First-principles data

SmInSe2 (R-3m) by r²SCAN+rVV10 → formation energy -1.49 eV per atom
W4CrSiB2 (I4/mcm) by PBEsol → volume 11.9 Å³ per atom